Calculated properties

Li₂CuBr₃ in Imm2 | r2SCAN shifted to the HSE06 gap | refractive index extrapolated to infinite wavelength: 1.76 | electronic dielectric constant: 3.11 | n(589 nm): 1.80 | static electronic birefringence: 0.019 | optical birefringence at 589 nm: 0.024 | V-number: 32
CeMgSbN in P4/nmm | r2SCAN shifted to the HSE06 gap | refractive index extrapolated to infinite wavelength: 4.05 | electronic dielectric constant: 16.4 | n(589 nm): 3.85 | static electronic birefringence: 0.038 | optical birefringence at 589 nm: 1.036 | threshold energy for direct absorption of 1 per micrometer: 0.81 eV
Cs₅TaS₄Br₂ in Amm2 | r2SCAN+rVV10 shifted to the HSE06 gap | refractive index extrapolated to infinite wavelength: 1.82 | electronic dielectric constant: 3.32 | n(589 nm): 1.88 | static electronic birefringence: 0.019 | optical birefringence at 589 nm: 0.021 | V-number: 18
TiH₂Cl₃ in P6₃/mmc | r2SCAN+U+rVV10 shifted to the HSE06 gap | refractive index extrapolated to infinite wavelength: 1.82 | electronic dielectric constant: 3.31 | n(589 nm): 1.88 | static electronic birefringence: 0.187 | optical birefringence at 589 nm: 0.224 | threshold energy for direct absorption of 1 per micrometer: 4.00 eV
Mg₁₀FeO₁₁ in P1̄ | r2SCAN+U shifted to the HSE06 gap | refractive index extrapolated to infinite wavelength: 1.74 | electronic dielectric constant: 3.02 | n(589 nm): 1.76 | static electronic birefringence: 0.003 | optical birefringence at 589 nm: 0.003 | V-number: 56
RbMgTiBr₆ in C2/c | r2SCAN+U+rVV10 shifted to the HSE06 gap | refractive index extrapolated to infinite wavelength: 1.79 | electronic dielectric constant: 3.19 | n(589 nm): 1.84 | static electronic birefringence: 0.026 | optical birefringence at 589 nm: 0.033 | threshold energy for direct absorption of 1 per micrometer: 3.80 eV
FeCrO₄F in C2/c | r2SCAN+U shifted to the HSE06 gap | refractive index extrapolated to infinite wavelength: 2.18 | electronic dielectric constant: 4.77 | n(589 nm): 2.33 | static electronic birefringence: 0.163 | optical birefringence at 589 nm: 0.213 | V-number: 9.7
PtH₂Br₄ in P1̄ | r2SCAN+rVV10 shifted to the HSE06 gap | refractive index extrapolated to infinite wavelength: 2.09 | electronic dielectric constant: 4.37 | n(589 nm): 2.17 | static electronic birefringence: 0.301 | optical birefringence at 589 nm: 0.336 | V-number: 17